{"compound": "TiSi2", "space_group": "Cmcm", "system": "W on Si's site, the lowest of the inequivalent sites, rich limits set by the pure elements or spontaneous vacancies, ignoring other compounds", "method": "r²SCAN", "remark": "not checked against measurements", "heat of solution of bulk tungsten at the Ti-rich limit [eV]": 1.07, "heat of solution of bulk tungsten at the Si-rich limit [eV]": 1.77}
{"compound": "amorphous In-Ga-Zn oxide (In:Ga:Zn = 1:1:4)", "system": "14 O atoms (those within 4 Å of the defect) at an O vacancy holding two H (charge 0; as two H on metals; the missing O was bonded to 1 In, 1 Ga and 2 Zn; nearest metals Ga at 1.8 Å, Zn at 2.1 Å, In at 2.4 Å, Zn at 2.6 Å and Ga at 3.3 Å)", "method": "r²SCAN", "remark": "not checked against measurements; a learned potential made the glass", "average initial-state O 1s core-level binding energy shift relative to the same atoms in the defect-free structure [eV]": -0.01}
{"compound": "amorphous Ga-Zn oxide (Ga:Zn = 1:5)", "system": "Zn atom (bonded to 4 O; 2.50 Å from the defect) at an O vacancy holding two H (charge +2; as one H on metal and a hydroxyl; the missing O was bonded to 1 Ga and 3 Zn; nearest metals Ga at 1.7 Å, Zn at 2.1 Å, Zn at 2.1 Å, Zn at 2.3 Å and Zn at 3.4 Å)", "method": "r²SCAN", "remark": "not checked against measurements; a learned potential made the glass; without the cell's charged background, about 0.2 eV higher per unit of positive charge; with the core hole its sign may differ", "Zn 1s binding energy shift in the initial-state approximation, relative to the Zn mean in the pristine film [eV]": 0.29, "ΔE_B(Zn 1s, initial state) with respect to the same site in the defect-free cell [eV]": 0.61}
{"compound": "baddeleyite (zirconia)", "system": "substitutional Mo on the Zr site, charge +1, spin 1/2, about C1 symmetry, nucleus: Zr with 7 O at 2.03 to 2.28 Å, 3.32 Å from the atom with the most spin", "method": "DD-PBE0 on HSE06 geometries", "Voronoi atomic spin population ρ [electrons]": 0.001}
{"compound": "the reaction AlH(Cp)* → Al(Cp)* + H* on Al/Cu-terminated θ-CuAl2(101)", "method": "optB88-vdW//rev-vdW-DF2", "remark": "this method puts whole depositions too far uphill", "ΔE of reaction with adsorbates at infinite separation [eV]": -0.12}
{"compound": "wurtzite-type GaN with magnesium substituted on 8.33% and titanium on 8.33% of the cation sites", "system": "(0001) layer under equibiaxial strain of 0%, one Ga40Mg4Ti4N48 special quasi-random cell, domain-wall-free polarity inversion through the h-BN-like layered structure", "method": "LDA", "remark": "the same calculation in r2SCAN+rVV10 missed its lab check; real films switch at far lower fields", "intrinsic coercive field for forward switching, from the steepest slope of the energy path [MV/cm]": 36.0, "backward-switching intrinsic E_c, from the steepest gradient of the energy–polarization path [MV/cm]": 34.3}
{"compound": "HfZrO4", "space_group": "Pc", "system": "Ti on Hf's site next to Y on Zr's site, polar orthorhombic phase, Hf and Zr in alternate (001) planes, charge 0, spin 1/2, about C1 symmetry, nucleus: O with 1 Ti at 2.03 Å, 1 Hf at 2.11 Å, 1 O at 2.23 Å and 1 Y at 2.38 Å, with the most spin", "method": "HSE", "remark": "a lower, rearranged state exists", "smallest-magnitude principal value of the ¹⁷O hyperfine tensor [MHz]": 15.1, "intermediate-magnitude principal value of the ¹⁷O hyperfine tensor [MHz]": 17.4, "¹⁷O HFC principal value A_ii (greatest in magnitude) [MHz]": -219, "core contribution to the ¹⁷O Fermi contact term [MHz]": 68.0}
{"compound": "4H-silicon carbide", "space_group": "P6_3mc", "system": "defect pair of substitutional S on the C site and substitutional Ga on the Si site, lowest-energy structure taken separately for each charge", "method": "DD-r2SCAN", "remark": "not checked against measurements", "defect relaxation volume for q = 0 [Å3]": 14.0, "rate of change of formation energy with (001) in-plane biaxial tensile strain at charge 0 [meV/%]": -405, "rate of change of the formation energy with uniaxial-stress tensile strain along [100], q = 0, lowest value over orientations [meV/%]": -166, "strain derivative of the defect formation energy for uniaxial stress along [100] (tensile strain positive), charge state 0, maximum over defect orientations [meV/%]": -152}
{"compound": "polar orthorhombic (Pca21) Hf0.5Zr0.5O2 with Al on 6.25% of the cation sites and P on 6.25% of the cation sites", "system": "stress-free, one quasi-random Hf14Zr14Al2P2O64 cell", "method": "GGA-PBEsol", "remark": "not checked against measurements; uncertain, as one strain is very soft", "Hill average of the bulk modulus, K_H [GPa]": 182, "shear modulus (Voigt–Reuss–Hill average) [GPa]": 83}
{"compound": "the gas-phase reaction Pt(CO)3(PF3) → Pt(CO)2(PF3) + CO", "method": "a collision-limit estimate on CCSD(T)//PBE0-D3(BJ)", "remark": "not checked against measurements", "log10 of the upper limit to the high-pressure-limit rate constant (s⁻¹) at 200 °C": 12.0}
{"compound": "O vacancy near the interface of SiO2 on Si0.75Ge0.25(110) strained to Si", "system": "site in the amorphous SiO2 film, 0.3 Å off interface 1, CN = 2 (Si)", "method": "HISS", "remark": "one site in one model; one charge is only metastable; includes a wider rearrangement of the stack; the same calculation in HSE06 missed its lab check", "ε(0/-1) − E_VBM, Si0.75Ge0.25 [eV]": 2.86, "ε(0/-2) − E_VBM, Si0.75Ge0.25 [eV]": 2.08, "ε(-1/-2) − E_VBM, Si0.75Ge0.25 [eV]": 1.31}
{"compound": "the reaction Al(C2H5)(acac)* → Al(acac)* + C2H5* on Al/Cu-terminated η2-CuAl(001) (axes b < c < a)", "system": "acac: acetylacetonate", "method": "rev-vdW-DF2", "remark": "the barrier may be too low, as DFT didn't follow the whole path; a much lower path may exist", "Al-C bond length in the transition state (breaking bond) [Å]": 3.35, "imaginary frequency of the transition state (magnitude, rigid slab) [cm-1]": 2, "net Bader charge of the adsorbate at the transition state [e]": -0.43, "ZPE difference between transition state and initial state [eV]": -0.04}
{"compound": "amorphous HfAl2O5", "system": "reaction Hf-O + HCl → Hf-Cl + H-O of one molecule with one Hf-O bond, at one 2.07 Å bond picked as typical, with the attacked Hf bonded to 7 O, and the leaving O to 1 Al and 2 Hf at angles of 109° and 114° to the bond", "method": "PBE0-D3(BJ) on r2SCAN+rVV10 geometries", "remark": "the same calculation in r2SCAN+rVV10 missed its lab check on reaction energies; a learned potential made the glass; other bonds change too; the search is unsure in glasses with a metal; the molecule falls apart with no barrier; the attacked bond doesn't fully break", "E(product) − E(empty glass) − E(free molecule) [eV]": 1.53}
{"compound": "Y_Zn at the 180° (21-30) domain wall in wurtzite ZnO", "system": "IDB*, kink density 1 per 2.5 cells, wall displacement via kink migration, charge +1, wall coverage one defect per 89 Å²", "method": "LDA on r2SCAN+rVV10 geometries", "remark": "not checked against measurements; uncorrected for its images' field, which can attract the wall", "domain-wall step barrier through the defect, easier direction [eV]": 0.242, "ΔE‡ of the domain-wall step through the defect, harder direction [eV]": 0.244, "overall DW propagation barrier across the defect site (easier direction) [eV]": 0.674, "ΔE_barrier for the DW to pass the defect, overall, harder direction [eV]": 0.674}
{"compound": "t-phase HfO2 (space group P42/nmc) with 6.25 cation% La and 3.12 cation% W", "system": "stress-free, Hf29La2WO64 SQS supercell, one configuration", "method": "r2SCAN+rVV10", "remark": "not checked against measurements; the tetragonal cell is distorted, and is tetragonal only on average", "mean high-frequency relative permittivity": 4.78}
{"compound": "ZnSe (zinc selenide)", "system": "substitutional Pb on the Zn site, spin state with total moment 0 μB for defect charge +2 and 1 μB for defect charge +1", "method": "HISS", "remark": "such values missed their lab check", "Franck–Condon relaxation energy in charge state +2 after a vertical transition from charge state +1 [eV]": 0.43, "dimensionless Huang–Rhys coupling constant S for the defect relaxing in charge state +2 from its charge +1 geometry": 19, "effective harmonic phonon energy of the q = +2 potential energy curve in the +2/+1 configuration coordinate diagram [meV]": 21, "Franck–Condon relaxation energy in charge state +1 after a vertical transition from charge state +2 [eV]": 0.49, "dimensionless Huang–Rhys coupling constant S for the defect relaxing in charge state +1 from its charge +2 geometry": 22, "effective harmonic phonon energy of the q = +1 potential energy curve in the +2/+1 configuration coordinate diagram [meV]": 21}
{"compound": "amorphous ternary oxide containing indium and gallium in a mole ratio of 2 to 1", "system": "Ga atom (bonded to 5 O; 3.60 Å from the defect) at an O vacancy (charge 0; the missing O was bonded to 2 In and 2 Ga; nearest metals Ga at 1.6 Å, Ga at 1.7 Å, In at 2.6 Å, In at 2.8 Å and Ga at 3.4 Å)", "method": "HSE06 on r2SCAN geometries", "remark": "such values missed their lab check; a learned potential made the glass; includes a lasting rearrangement of the glass", "nuclear quadrupole coupling constant C_Q of ⁷¹Ga [MHz]": 15.0}
{"compound": "NbC (niobium carbide)", "space_group": "Fm-3m", "system": "Cl interstitial migration, Cl on the C site with that atom kicked out in the ground state, at the highest saddle point for 3D diffusion, where Cl has 4 C and 3 Nb neighbors", "method": "r²SCAN", "minimum Cl-C distance [Å]": 1.89, "minimum Cl-Nb distance [Å]": 2.26, "shortest distance from Cl to any C site of the undistorted host lattice [Å]": 1.53, "Cl hop length [Å]": 1.55}
{"compound": "a-In–Ga–Zn–O with cation ratio In:Ga:Zn = 2:1:1", "system": "In atom (bonded to 5 O; to 6 O without the defect; 3.65 Å from the defect) at an O vacancy (charge +2; the missing O was bonded to 1 In and 2 Ga; nearest metals Ga at 1.7 Å, Ga at 2.2 Å, In at 2.3 Å, Zn at 3.1 Å and In at 3.3 Å)", "method": "r²SCAN", "remark": "not checked against measurements; a learned potential made the glass; includes a lasting rearrangement of the glass; without the cell's charged background, about 0.2 eV higher per unit of positive charge; with the core hole its sign may differ", "In 1s binding energy shift in the initial-state approximation, relative to the In mean in the pristine film [eV]": 0.72, "ΔE_B(In 1s, initial state) with respect to the same site in the defect-free cell [eV]": 0.23}
{"compound": "β-gallium oxide", "space_group": "C2/m", "system": "substitutional Bi on the Ga site, charge +1, spin 1/2, on the Ga site with 6 O at a mean 2.00 Å, about Cs symmetry, nucleus: Ga with 6 O at 1.93 to 2.09 Å, 5.52 Å from the atom with the most spin, mean of 2 alike", "method": "DD-PBE0 on HSE06 geometries", "⁶⁹Ga quadrupole coupling constant [MHz]": 12.0, "Voronoi atomic spin population ρ [electrons]": 0.001}
{"compound": "a-In–Ga–Zn–O with cation ratio In:Ga:Zn = 2:1:2", "system": "O atom (bonded to 2 In and 2 Zn at 1.94 to 2.24 Å), non-defective cell, melt-quench realization 7", "method": "HSE06 on r2SCAN geometries", "remark": "such values missed their lab check; a learned potential made the glass", "C_Q(¹⁷O) [MHz]": 2.25}
{"compound": "cubic yttrium oxide", "system": "defect pair of a vacant O site and substitutional Si on the Y site, charge 0, spin 1/2, on the Y site with 6 O at a mean 2.28 Å, about C1 symmetry, nucleus: O with 4 Y at 2.24 to 2.31 Å, 3.48 Å from the atom with the most spin", "method": "r2SCAN on HSE06 geometries", "remark": "this charge is never the stable one; in a test radical the isotropic part was over 25% off the all-electron value", "¹⁷O A_iso [MHz]": -12.6, "anisotropic ¹⁷O hyperfine coupling constant b (A∥ = a + 2b) [MHz]": -3.21}
{"compound": "Zn4SeS3", "space_group": "P-43m", "system": "Cr on Zn's site, an ordered alloy", "method": "DD-RSH-CAM", "remark": "less sure for a partly filled d or f shell; this method missed its lab check", "E(+/0) - E_VBM [eV]": 0.78, "E_CBM - E(+/0) [eV]": 2.92, "E(0/-) - E_VBM [eV]": 3.24, "E_CBM - E(0/-) [eV]": 0.47}
{"compound": "Pt2Si (diplatinum silicide)", "space_group": "I4/mmm", "system": "suspended (001)-oriented film, 0.4 nm in thickness,, 3-atomic-layer slab, Si termination on both surfaces, 300 K, current ∥ [010]", "method": "PBEsol on rescaled r2SCAN geometries", "remark": "not checked against measurements", "width-normalized ballistic conductance at ΔE_F = -0.2 eV [G₀/nm]": 1.65, "width-normalized ballistic conductance at ΔE_F = -0.1 eV [G₀/nm]": 1.54, "width-normalized ballistic conductance at ΔE_F = +0.1 eV [G₀/nm]": 1.66, "width-normalized ballistic conductance at ΔE_F = +0.2 eV [G₀/nm]": 1.71}
{"compound": "m-hafnium oxide", "system": "defect pair of an interstitial H atom and substitutional Y on the Hf site, charge -1, spin 1/2, about C1 symmetry, nucleus: Hf with 7 O at 2.04 to 2.26 Å, 5.64 Å from the atom with the most spin", "method": "PBEsol on HSE06 geometries", "remark": "hardly checked against measurements for such a metal; this charge is never the stable one; the orbital term is left out, and may be large; the isotropic part lacks core polarization", "isotropic component of the ¹⁷⁷Hf hyperfine tensor [MHz]": 17.1, "dipolar ¹⁷⁷Hf hyperfine coupling constant T (A∥ = a_iso + 2T) [MHz]": -0.50}
{"compound": "amorphous ternary oxide containing gallium and zinc in a mole ratio of 5 to 1", "system": "Ga atom (bonded to 5 O; 2.43 Å from the defect) at interstitial H (charge +1; as a hydroxyl; nearest metals Ga at 2.4 Å, Ga at 2.4 Å, Ga at 2.4 Å, Ga at 2.5 Å and Ga at 2.9 Å)", "method": "r²SCAN", "remark": "such values missed their lab check; a learned potential made the glass", "nuclear quadrupole coupling constant C_Q of ⁷¹Ga [MHz]": 16.8, "quadrupole asymmetry parameter η": 0.70}
{"compound": "the reactant complex of the gas-phase protolysis Sn(OH)2Cl2 + H2O → Sn(OH)3Cl + HCl", "system": "singlet", "method": "ωB97X-D3(BJ)", "entropy relative to the separated reactants at 298 K and 1 bar [J/(mol K)]": -159.0, "sum of Hirshfeld atomic charges Σq over the fragment from reactant 1 [e]": -0.20}
{"compound": "HfH3(CH3O) + H2 → HfH4 + CH3OH (gas-phase protonolysis)", "method": "collision-limit rate theory on r2SCAN-D4//ωB97X-D3(BJ)", "remark": "the same calculation in ωB97M-V missed its lab check on rates; no saddle was found, and the real rate may be far lower", "upper limit to log₁₀ k at 100 °C (high-pressure limit, k in cm³ molecule⁻¹ s⁻¹)": -39.8, "upper limit to log₁₀ k at 200 °C (high-pressure limit, k in cm³ molecule⁻¹ s⁻¹)": -33.1, "upper limit to log₁₀ k at 300 °C (high-pressure limit, k in cm³ molecule⁻¹ s⁻¹)": -28.7, "upper limit to log₁₀ k at 400 °C (high-pressure limit, k in cm³ molecule⁻¹ s⁻¹)": -25.7}
{"compound": "inward diffusion of Cl at the Si-terminated tetragonal MoSi2(112) surface", "system": "1.2 Cl atoms/nm², from its most stable site up to 2.15 Å deep to that 2.15 to 4.3 Å deep", "method": "r2SCAN+rVV10 on rescaled rev-vdW-DF2 geometries", "remark": "not checked against measurements; a host atom moved far off its site; metastable, as a structure with a displaced host atom lies over 1 eV lower; the saddle leads to a state with a displaced host atom; not the effective barrier, as the route passes a lower minimum that would trap the atom", "E_TS − E_IS without zero-point energy [eV]": 1.25}
{"compound": "undercoordinated C site (three Si neighbors, one dangling bond) to which O has been added near the boundary between SiO2 and the polar planes of 4H-SiC", "system": "at a depth of 0.9 Å in 4H-SiC, measured from interface 2 between its C face (000-1) and SiO2", "method": "r²SCAN", "remark": "one site in one model; the site was built around H, so may be tight; a lower structure may be missing; not checked against measurements", "reaction energy of defect passivation against molecular O2, with the Fermi level half the band gap above the 4H-SiC valence band edge (positive if endothermic, negative if exothermic) [eV]": -1.15, "passivation reaction energy (negative if exothermic) from H2O, releasing H2 (Fermi level at mid-gap of 4H-SiC) [eV]": 1.34}
{"compound": "the reaction CH2CHCH* → CHCHCH* + H* on Ni-terminated δ-Ni2Si(100) (axes b < a < c) precovered with 15.3 Si per nm²", "system": "1.05 nm² cell", "method": "harmonic transition-state theory on optB88-vdW//rev-vdW-DF2", "remark": "the same calculation in rev-vdW-DF2 missed its lab check on clean surfaces' barriers; the surface itself rearranges", "log10 k_fwd (s⁻¹) at 200 °C": -1.4, "log10 k_fwd (s⁻¹) at 300 °C": 1.3, "log10 k_fwd (s⁻¹) at 400 °C": 3.2}
{"compound": "surface reaction CH3NCH2_ads → CH2NCH2_ads + H_ads on single-crystal Pt(111)", "method": "harmonic transition-state theory on r2SCAN+rVV10//rev-vdW-DF2", "remark": "the same calculation in rev-vdW-DF2 missed its lab check on barriers", "log10 k_fwd (s⁻¹) at 200 °C": 6.3, "log10 k_fwd (s⁻¹) at 300 °C": 7.5, "log10 k_fwd (s⁻¹) at 400 °C": 8.4, "log10 of the reverse rate constant in s⁻¹ at 300 °C, per site at unit coverages": 5.7, "log10 of the reaction probability per incident gas molecule at 300 °C": 0.0}